Crystal  Symmetry  System  Method  Remark  Result
orthorhombic Ca3Mg2In3  Immm, No. 71  (010) surface plane, 12.3 Å thick film  DFT-HSE06  -  computed band-gap energy 0.00 eV
tetragonal Hf5Ru4Co  P4/mmm, No. 123  (110) surface plane, 9.1 Å thick film  PET-OMat-S (machine-learned potential)  -  surface energy σ 2.03 J/m²
monoclinic Sc2MnFeCGe2  Cm, No. 8  (010) surface plane, 3.7 Å thick film  DFT-r2SCAN  doubtful: this method may have relaxed the cell to another structure than the given one  work function Φ 4.48 eV
CdI2-type SiS2  P-3m1  Mo substituting for Si, 1 in 9  DFT (LDA)  doubtful: it includes the strain energy of another functional's geometry  substitutional energy 1.23 eV
Sc3HfPt12  P4/mmm  -  DFT (LDA)  -  DOS within ~0.4 eV of EF 0.540 states/eV per atom
orthorhombic GaAl2As3  Pmn2_1, No. 31  (100) surface plane, 12.1 Å thick film  optB88-vdW  doubtful: it includes the strain energy of another functional's geometry  surface energy σ 0.84 J/m²
tetragonal Hf2ZrNbN4  I-4m2, No. 119  (100) surface plane, 9.0 Å thick film  HSEsol  doubtful  work function Φ 2.37 eV
thoreaulite (Ta2SnO6)  -  substitutional chromium impurity at the tantalum site, substituted fraction x = 1/8  r2SCAN+rVV10  -  computed maximum bandgap in the neighbourhood of the Fermi energy 1.081 eV; computed energy gap between occupied and unoccupied states 0.072 eV
LaRu2Ge2  I4/mmm  (100) surface, 6.4 Å film  TM  doubtful: it includes the strain energy of another functional's geometry  surface energy σ 2.12 J/m²
tetragonal PtPd3  I4/mmm, No. 139  -  PET-OMAD-S (machine-learned potential)  -  mean atomic volume 14.6 Å³/atom
tetragonal MoCoRhCu  I-4m2, No. 119  -  HSE03  -  mean atomic volume 12.6 Å³/atom
trigonal PbAl2ZrO6  P-3m1, No. 164  (10-10) surface plane, 6.0 Å thick film  vdW-DF3-opt2  doubtful: it includes the strain energy of another functional's geometry  surface energy σ 0.48 J/m²
hexagonal MgNi6As4  P-6m2, No. 187  -  DFT-r2SCAN  -  lattice constant a 6.892 Å; lattice parameter c 3.561 Å; mass density 7.664 g/cc; average nearest-neighbor distance 2.387 Å; average nearest-neighbor distance around As (CN = 6) 2.395 Å
CaCu8As4  I4/m  neutral Cu interstitial, 26-atom cell, from the pure elements  r2SCAN+SOC  doubtful: it includes the strain energy of another functional's geometry  formation enthalpy 0.96 eV
triclinic Mn2CuAs2O8  P-1, No. 2  -  DFT-HSE06  doubtful  computed maximum bandgap in the neighbourhood of the Fermi energy 2.347 eV
hexagonal Ca2CuAl3  P6_3/mmc, No. 194  (10-10) surface plane, 4.8 Å thick film  DFT-r2SCAN  -  DOS within ~0.2 eV of EF 0.532 states/eV per atom